Calculated properties

DFT (r2SCAN) predicts that BaPd12Ge6 (R-3m) has an interband ε2 (3 eV) of 9.3 and an interband ε2 (5 eV) of 6.6.
DFT (r2SCAN) gives trigonal La2PdPt3Al2 intermetallic (P3m1) an interband ε2 (0.5 eV) of 77, an interband ε2 (0.75 eV) of 48, an interband ε2 (1 eV) of 32, an interband ε2 (1.25 eV) of 25, an interband ε2 (1.5 eV) of 14 and an interband ε2 (2 eV) of 9.8.
DFT (r2SCAN) predicts that Y2Pd3AgGa4 (P-4m2) has an interband ε2 (0.5 eV) of 113, an interband ε2 (0.75 eV) of 51, an interband ε2 (1 eV) of 37, an interband ε2 (1.25 eV) of 23, an interband ε2 (1.5 eV) of 15 and an interband ε2 (2 eV) of 9.4.
DFT (r2SCAN) predicts that orthorhombic scandium cobalt germanide ScCoGe3 (Cmmm) has an interband ε2 (3 eV) of 16 and an interband ε2 (5 eV) of 13.
DFT (r2SCAN) gives tetragonal BaZnAl3 intermetallic (I4mm) an interband ε2 (3 eV) of 17 and an interband ε2 (5 eV) of 5.3.
DFT (r2SCAN) predicts that tetragonal nickel indium phosphide Ni7InP2 (I4/mmm) has an interband ε2 (0.5 eV) of 58, an interband ε2 (0.75 eV) of 47, an interband ε2 (1 eV) of 47, an interband ε2 (1.25 eV) of 38, an interband ε2 (1.5 eV) of 25 and an interband ε2 (2 eV) of 17.
r²SCAN+rVV10 gives orthorhombic SrRhBi2 intermetallic (Immm) an interband ε2 (0.5 eV) of 47, an interband ε2 (0.75 eV) of 32, an interband ε2 (1 eV) of 27, an interband ε2 (1.25 eV) of 20, an interband ε2 (1.5 eV) of 18 and an interband ε2 (2 eV) of 15.
DFT (r2SCAN) gives tetragonal niobium silicide Nb2Si (I4/mcm) an interband ε2 (3 eV) of 17 and an interband ε2 (5 eV) of 10.
r²SCAN+rVV10 gives CuPt-ordered In2SbAs an interband ε2 (0.5 eV) of 2.5, an interband ε2 (0.75 eV) of 2.5, an interband ε2 (1 eV) of 2.4, an interband ε2 (1.25 eV) of 2.7, an interband ε2 (1.5 eV) of 4.1 and an interband ε2 (2 eV) of 13.
DFT (r2SCAN) predicts that Sc4MgCu2Ag (R-3m) has an interband ε2 (3 eV) of 9.0 and an interband ε2 (5 eV) of 8.0.
DFT (r2SCAN) predicts that tetragonal BaPt2In2 intermetallic (I4/mmm) has an interband ε2 (3 eV) of 7.7 and an interband ε2 (5 eV) of 5.6.
DFT (r2SCAN) predicts that tetragonal Y2ScZn3 intermetallic (P4/mmm) has an interband ε2 (3 eV) of 12 and an interband ε2 (5 eV) of 5.1.
DFT (r2SCAN) gives tetragonal calcium cobalt gallium germanide Ca2CoGa4Ge2 (I4/mmm) an interband ε2 (3 eV) of 22 and an interband ε2 (5 eV) of 8.9.
DFT (r2SCAN) predicts that Ca2Rh4Ge3Sb (P-4m2) has an interband ε2 (3 eV) of 7.5 and an interband ε2 (5 eV) of 7.0.
DFT (r2SCAN) predicts that cubic YTaRu2 intermetallic (Fm-3m) has an interband ε2 (3 eV) of 17 and an interband ε2 (5 eV) of 12.
DFT (r2SCAN) gives orthorhombic Au3In2Sn intermetallic (Immm) an interband ε2 (0.5 eV) of 88, an interband ε2 (0.75 eV) of 50, an interband ε2 (1 eV) of 29, an interband ε2 (1.25 eV) of 26, an interband ε2 (1.5 eV) of 26 and an interband ε2 (2 eV) of 19.
DFT (r2SCAN) gives orthorhombic cerium hafnium nitride CeHf2N4 (Cmcm) an interband ε2 (3 eV) of 6.0 and an interband ε2 (5 eV) of 7.1.
DFT (r2SCAN) gives YMg5Pt2 (Immm) an interband ε2 (0.5 eV) of 93, an interband ε2 (0.75 eV) of 48, an interband ε2 (1 eV) of 38, an interband ε2 (1.25 eV) of 27, an interband ε2 (1.5 eV) of 20 and an interband ε2 (2 eV) of 13.
DFT (r2SCAN) predicts that orthorhombic NiRhZnIn intermetallic (Pmmm) has an interband ε2 (0.5 eV) of 74, an interband ε2 (0.75 eV) of 44, an interband ε2 (1 eV) of 28, an interband ε2 (1.25 eV) of 24, an interband ε2 (1.5 eV) of 20 and an interband ε2 (2 eV) of 16.
r²SCAN+rVV10 gives orthorhombic barium lanthanum copper sulfide BaLa2CuS4 (Cmcm) an interband ε2 (0.5 eV) of 1.7, an interband ε2 (0.75 eV) of 9.2, an interband ε2 (1 eV) of 7.1, an interband ε2 (1.25 eV) of 4.9, an interband ε2 (1.5 eV) of 1.3 and an interband ε2 (2 eV) of 1.1.
DFT (r2SCAN) gives orthorhombic scandium tin nitride Sc3SnN (Cmmm) an interband ε2 (3 eV) of 11 and an interband ε2 (5 eV) of 9.6.
DFT (r2SCAN) gives rhombohedral yttrium rhodium hydride YRh3H6 (R32) an interband ε2 (3 eV) of 6.4 and an interband ε2 (5 eV) of 7.0.
DFT (r2SCAN) gives orthorhombic ZrWMo intermetallic (Imma) an interband ε2 (3 eV) of 22 and an interband ε2 (5 eV) of 11.
DFT (r2SCAN) predicts that monoclinic WRh2Pd4 intermetallic (C2/m) has an interband ε2 (3 eV) of 20 and an interband ε2 (5 eV) of 5.8.
DFT (r2SCAN) gives tetragonal ThSiSe (I4/mmm) an interband ε2 (0.5 eV) of 24, an interband ε2 (0.75 eV) of 3.7, an interband ε2 (1 eV) of 1.4, an interband ε2 (1.25 eV) of 3.9, an interband ε2 (1.5 eV) of 5.6 and an interband ε2 (2 eV) of 6.8.
DFT (r2SCAN) gives tetragonal Ti2CrAg intermetallic (P4/mmm) an interband ε2 (0.5 eV) of 41, an interband ε2 (0.75 eV) of 37, an interband ε2 (1 eV) of 29, an interband ε2 (1.25 eV) of 32, an interband ε2 (1.5 eV) of 29 and an interband ε2 (2 eV) of 23.
r²SCAN+U predicts that Mn2ScO6 (P-31m) has an interband ε2 (3 eV) of 2.6 and an interband ε2 (5 eV) of 8.8.
DFT (r2SCAN) gives YPtAsO (P4/nmm) an interband ε2 (3 eV) of 8.5 and an interband ε2 (5 eV) of 7.0.
DFT (r2SCAN) gives hexagonal Zr3Ru2IrGa3 intermetallic (P-62m) an interband ε2 (3 eV) of 19 and an interband ε2 (5 eV) of 14.
DFT (r2SCAN) gives V2AuGa (P4/nmm) an interband ε2 (0.5 eV) of 25, an interband ε2 (0.75 eV) of 19, an interband ε2 (1 eV) of 22, an interband ε2 (1.25 eV) of 30, an interband ε2 (1.5 eV) of 27 and an interband ε2 (2 eV) of 22.
DFT (r2SCAN) gives CaPt3Si2 (C2/m) an interband ε2 (3 eV) of 8.7 and an interband ε2 (5 eV) of 7.0.
DFT (r2SCAN) predicts that Ti5Mo3 (Pmm2) has an interband ε2 (0.5 eV) of 117, an interband ε2 (0.75 eV) of 65, an interband ε2 (1 eV) of 40, an interband ε2 (1.25 eV) of 30, an interband ε2 (1.5 eV) of 28 and an interband ε2 (2 eV) of 25.